Computed values

## La3Hf2N6 (I4/mmm, no. 139)
DFT (r2SCAN) results
interband contribution to ε2 at 3 eV: 4.0
interband contribution to ε2 at 5 eV: 8.8

## Ca5Ir2Bi (I4/mcm, no. 140)
DFT (r2SCAN) results
interband contribution to ε2 at 3 eV: 11
interband contribution to ε2 at 5 eV: 5.5

## Sc4SnTe3 (I4/mmm, no. 139)
r2SCAN+rVV10 results
interband contribution to ε2 at 3 eV: 8.7
interband contribution to ε2 at 5 eV: 7.9

## Sc6Ni5Ru (Cmmm, no. 65)
DFT (r2SCAN) results
interband contribution to ε2 at 3 eV: 12
interband contribution to ε2 at 5 eV: 11

## CaY2Cu2Al7 (R-3m)
DFT (r2SCAN) results
interband contribution to ε2 at 0.5 eV: 42
interband contribution to ε2 at 0.75 eV: 32
interband contribution to ε2 at 1 eV: 29
interband contribution to ε2 at 1.25 eV: 27
interband contribution to ε2 at 1.5 eV: 32
interband contribution to ε2 at 2 eV: 27

## ZrTi2V (P4/mmm)
DFT (r2SCAN) results
interband contribution to ε2 at 0.5 eV: 62
interband contribution to ε2 at 0.75 eV: 49
interband contribution to ε2 at 1 eV: 35
interband contribution to ε2 at 1.25 eV: 26
interband contribution to ε2 at 1.5 eV: 22
interband contribution to ε2 at 2 eV: 18

## LaSe3 (Cmcm)
r2SCAN+rVV10 results
interband contribution to ε2 at 3 eV: 2.4
interband contribution to ε2 at 5 eV: 6.9

## BaAg4F12 (Im-3m, no. 229)
DFT (r2SCAN) results
interband contribution to ε2 at 3 eV: 0.55
interband contribution to ε2 at 5 eV: 0.14

## ZrNiZn5 (P4/mmm)
DFT (r2SCAN) results
interband contribution to ε2 at 0.5 eV: 64
interband contribution to ε2 at 0.75 eV: 37
interband contribution to ε2 at 1 eV: 23
interband contribution to ε2 at 1.25 eV: 22
interband contribution to ε2 at 1.5 eV: 18
interband contribution to ε2 at 2 eV: 12

## TaNi5Zn2 (I4/mmm, no. 139)
DFT (r2SCAN) results
interband contribution to ε2 at 0.5 eV: 60
interband contribution to ε2 at 0.75 eV: 26
interband contribution to ε2 at 1 eV: 32
interband contribution to ε2 at 1.25 eV: 37
interband contribution to ε2 at 1.5 eV: 33
interband contribution to ε2 at 2 eV: 45

## LaY2Cu (P4mm, no. 99)
DFT (r2SCAN) results
interband contribution to ε2 at 0.5 eV: 53
interband contribution to ε2 at 0.75 eV: 48
interband contribution to ε2 at 1 eV: 43
interband contribution to ε2 at 1.25 eV: 30
interband contribution to ε2 at 1.5 eV: 22
interband contribution to ε2 at 2 eV: 14

## CoRuSe2 (P-4m2)
r2SCAN+rVV10 results
interband contribution to ε2 at 3 eV: 9.8
interband contribution to ε2 at 5 eV: 4.1